Calculated properties

crystal & space group & case & theory & remark & highest optical phonon frequency at Γ [cm-1] & measured \\
\hline
Al6P5As & C222 & - & PET-OMat-S (machine-learned potential) & without LO-TO splitting & 438 & - \\
BaPI & Cc & +2.4% biaxial strain in the (010) plane & PBE & without LO-TO splitting & 196 & - \\
HfSe2 & - & sheet & PET-OMat-S (machine-learned potential) & without LO-TO splitting & 217 & - \\
carbon & - & two-dimensional structure, +1% uniaxial strain in its plane, at right angles to a shortest lattice vector & AIREBO (force field) & without LO-TO splitting & 1788 & - \\
Co2GaAl & P4/mmm & -0.8% biaxial strain in the (100) plane & PET-MAD-S 1.6 (machine-learned potential) & without LO-TO splitting & 395 & - \\
ScPb2SbO6 & P4/mmm & - & PBE & without LO-TO splitting & 743 & - \\
Ga3As2Sb & Imm2 & - & PBEsol & without LO-TO splitting & 265 & - \\
K5LiSe3 & P-62m & - & PET-MAD-S 1.6 (machine-learned potential) & without LO-TO splitting & 390 & - \\
RbLaS2 & R-3m & -2.4% biaxial strain in the (10-10) plane & PBEsol & without LO-TO splitting & 244 & - \\
Mn2Ni4InSb & R-3m & - & PET-OMat-S (machine-learned potential) & without LO-TO splitting & 213 & - \\
HfAlC2 & P4/mmm & - & PBEsol & without LO-TO splitting & 657 & - \\
ScSbSeTe2 & - & two-dimensional structure, on the lattice of AsSbSeTe2 & MACE-MPA-0 (machine-learned potential) & without LO-TO splitting & 229 & - \\
cubic aluminium phosphide & - & - & PET-MAD-S 1.6 (machine-learned potential) & without LO-TO splitting & 434 & zone-centre TO phonon 54.6 meV (300 K) \\
BaPd2As2 & P4/mmm & - & PBE & without LO-TO splitting & 207 & - \\
magnesium germanium nitride & P3m1 & - & MACE-MPA-0 (machine-learned potential) & without LO-TO splitting & 786 & - \\
L12 Pt3Sn & - & -0.75% biaxial strain in the (110) plane & PBEsol & without LO-TO splitting & 180 & - \\
InScN2 & R3m & - & PBE & without LO-TO splitting & 615 & - \\
TlAuAs2 & P4/mmm & - & PET-MAD-S 1.6 (machine-learned potential) & without LO-TO splitting & 236 & - \\
Sn2GeSiO8 & P2/m & - & revPBE+D3(BJ) & without LO-TO splitting & 840 & - \\
rock-salt strontium monoselenide & Fm-3m & - & PBE+D3(BJ) & without LO-TO splitting & 138 & zone-centre TO phonon 141 cm⁻¹ \\
ordered Hf0.5Zr0.5O2 & P-4m2 & on the lattice of HfTiO4 & PBEsol & without LO-TO splitting & 715 & - \\
TaWCrC & P-3m1 & - & PET-OMat-S (machine-learned potential) & without LO-TO splitting & 656 & - \\
Sc2BiAlO6 & R3 & - & MACE-MPA-0 (machine-learned potential) & without LO-TO splitting & 644 & - \\
KCdBi & P4/nmm & on the lattice of KMgBi & LDA & without LO-TO splitting & 139 & - \\